Crystal & Space group & Case & Method & Remark & Energy of substitution [eV] \\
\hline
chalcopyrite CuGaSe$_{2}$ & - & substitutional indium impurity at the gallium site, 1/8 substitution & DFT (r2SCAN) & doubtful: it includes the strain energy of another functional's geometry & 0.16 \\
alpha-CsCl & - & substitutional iodine impurity at the chlorine site, 1/16 substitution & AM05 & doubtful: it includes the strain energy of another functional's geometry & 0.83 \\
rhombohedral In$_{3}$GaP$_{2}$As$_{2}$ & R3m, rhombohedral & substitutional silicon impurity at the arsenic site (next to 3 Ga and 1 In), 1/8 substitution & AM05 & doubtful: it includes the strain energy of another functional's geometry & 1.41 \\
monoclinic SnPtTe$_{4}$ & P2/m, monoclinic & substitutional indium impurity at the tin site, 1/4 substitution & optB88-vdW & doubtful: it includes the strain energy of another functional's geometry & -0.35 \\
TaFe2 & Fd-3m & V substituting for Ta, 1 in 8 & DFT-PBE & doubtful: it includes the strain energy of another functional's geometry & 0.57 \\
trigonal TiW$_{3}$C$_{2}$N$_{2}$ & P3m1, trigonal & substitutional boron impurity at the carbon site (next to 6 W), 1/8 substitution & PET-OMAD-S (machine-learned potential) & - & -0.17 \\
cubic Nb$_{4}$Co$_{4}$Sn$_{3}$Pb & P$\bar{4}$3m, cubic & substitutional bismuth impurity at the tin site, 1/6 substitution & DFT-PBE & doubtful: it includes the strain energy of another functional's geometry & 1.20 \\
monoclinic In$_{2}$GaAl$_{2}$P$_{5}$ & Cm, monoclinic & substitutional sulfur impurity at the phosphorus site (site 3 of 5), 1/15 substitution & DFT (LDA) & doubtful: it includes the strain energy of another functional's geometry & 0.10 \\
orthorhombic Mg$_{3}$SeTe$_{2}$ & Imm2, orthorhombic & substitutional lithium impurity at the magnesium site (next to 1 Se and 3 Te), 1/15 substitution & DFT-PBEsol & - & 1.20 \\
Si & - & aluminum on a lattice site, 1/54 substitution & DFT-PBEsol & doubtful: it includes the strain energy of another functional's geometry & 0.99 \\
GaAlSb2 & R3m & Ge substituting for Ga, 1 in 7 & PET-OMat-S (machine-learned potential) & - & 0.76 \\
CuAu-ordered AlGaAs$_{2}$ & - & substitutional cadmium impurity at the aluminum site, 1/8 substitution & r2SCAN+D3(BJ) & doubtful: it includes the strain energy of another functional's geometry & 1.68 \\
trigonal TiS$_{2}$ & P$\bar{3}$m1, trigonal & substitutional arsenic impurity at the sulfur site, 1/18 substitution & DFT (LDA) & doubtful: it includes the strain energy of another functional's geometry & 2.02 \\
TaMoN2 & P63/mmc & C substituting for N, 1 in 16 & DFT-PBEsol & doubtful: it includes the strain energy of another functional's geometry & 1.30 \\
orthorhombic Ca$_{2}$BiNbO$_{6}$ & Amm2, orthorhombic & substitutional tungsten impurity at the niobium site, 1/4 substitution & DFT (r2SCAN) & doubtful & 3.09 \\
rhombohedral HfZrCN & R3m, rhombohedral & substitutional sulfur impurity at the carbon site, 1/7 substitution & DFT-PBEsol & doubtful: it includes the strain energy of another functional's geometry & 0.08 \\
monoclinic Sc$_{3}$InN$_{4}$ & C2/m, monoclinic & substitutional aluminum impurity at the indium site, 1/6 substitution & PET-OMAD-S (machine-learned potential) & - & -2.54 \\
Ba2LiOsO6 & Fm-3m & Bi substituting for Os, 1 in 4 & PET-MAD-S 1.6 (machine-learned potential) & - & 2.33 \\
trigonal MgZnO$_{2}$ & P3m1, trigonal & substitutional manganese impurity at the zinc site, 1/9 substitution & DFT-PBEsol & doubtful & 0.51 \\
β-Si$_{3}$N$_{4}$ & - & substitutional sulfur impurity at the nitrogen site (site 1 of 2), 1/16 substitution & MACE-MPA-0 (machine-learned potential) & - & 3.17 \\
orthorhombic Sn$_{2}$GeSiO$_{8}$ & Cmmm, orthorhombic & substitutional antimony impurity at the tin site, 1/4 substitution & DFT (r2SCAN) & doubtful & 2.25 \\
rhombohedral Zr$_{4}$MoC$_{5}$ & R$\bar{3}$m, rhombohedral & substitutional tantalum impurity at the zirconium site (site 1 of 2), 1/12 substitution & DFT (r2SCAN) & doubtful: it includes the strain energy of another functional's geometry & 0.51 \\
KI & Pm-3m & Br substituting for I, 1 in 16 & DFT-PBEsol & - & -0.35 \\
trigonal InGa$_{2}$BP$_{4}$ & P3m1, trigonal & substitutional tin impurity at the indium site, 1/4 substitution & DFT-PBE & - & 0.51 \\
zinc-blende InP & F-43m & Si substituting for In, 1 in 16 & DFT (LDA) & doubtful & 1.06 \\
hexagonal TaN & P6$_{3}$/mmc, hexagonal & substitutional oxygen impurity at the nitrogen site, 1/18 substitution & DFT-PBEsol & doubtful: it includes the strain energy of another functional's geometry & -0.28 \\
cubic TaV$_{4}$Mo & F$\bar{4}$3m, cubic & substitutional iron impurity at the vanadium site, 1/16 substitution & MACE-MPA-0 (machine-learned potential) & - & -0.20 \\
trigonal LaCl$_{3}$ & P$\bar{3}$, trigonal & substitutional sulfur impurity at the chlorine site, 1/18 substitution & DFT-PBE & - & 2.79 \\
BN & - & O substituting for N in a sheet, 1 in 16 & MACE-MPA-0 (machine-learned potential) & - & -1.47 \\
HfGeO4 & Cmmm & Ga substituting for Ge, 1 in 4 & RPBE & doubtful: it includes the strain energy of another functional's geometry & 0.89 \\
SnGeSi2O8 & Immm & Sb substituting for Sn, 1 in 4 & DFT-PBEsol & - & 2.41 \\
trigonal Al$_{3}$P$_{2}$As & P3m1, trigonal & substitutional germanium impurity at the arsenic site, 1/4 substitution & DFT-PBEsol & doubtful: it includes the strain energy of another functional's geometry & 1.75 \\